Calculated properties

PrCoCH (P42/mmc)
functional: r2SCAN
density: 6.97 g/cm³
energy above competing phases: 198 meV/atom
states at Fermi level: 0.28 per eV per atom

V₃BO (Cmcm, No. 63)
functional: r2SCAN
bulk modulus: 224 GPa

Sb(SO₄)F₃ (P2₁2₁2₁, No. 19)
functional: r2SCAN+rVV10
density: 3.82 g/cm³
energy above competing phases: -62 meV/atom
cohesive energy: 4.01 eV/atom

MgNi₂Bi₄ (Cmcm, No. 63)
functional: r2SCAN+rVV10
volume: 24 Å³/atom

NaAgF₂ (P6₃/mmc, No. 194)
functional: r2SCAN
shear modulus: 17 GPa
Young's modulus: 48 GPa

Ta₂Ni₇Se (P4/nmm, No. 129), no spin
functional: r2SCAN+rVV10
volume: 13 Å³/atom

Ag₂BeF₆ (P2/c, No. 13)
functional: r2SCAN
volume: 12 Å³/atom

LuGaO (R-3)
functional: r2SCAN
density: 9.15 g/cm³
energy above competing phases: 74 meV/atom
cohesive energy: 5.63 eV/atom
states at Fermi level: 0.12 per eV per atom